Task: estimate the HISS result for H interstitial defect in a low-density amorphous InGaZnO₄ network (5.53 g cm⁻³) (Fermi level at the conduction band minimum, against ½H2) (remark: a learned potential made the glass; not checked against measurements; some of its traps are shallow in r2SCAN, and may ionise in a larger cell).
Answer: standard deviation of the formation energy over sites, charge state -1 0.39 eV